* wurtzite GaN in P63mc, interstitial Fe, charge +2, spin 2, about Cs symmetry, nucleus: Ga with 4 N at 1.84 to 2.20 Å and 1 Fe at 2.31 Å, 2.31 Å from the atom with the most spin: r2SCAN on HSE06 geometries ⁶⁹Ga nuclear quadrupole coupling eQV_zz/h -56.8 MHz, Voronoi atomic spin population ρ -0.008 electrons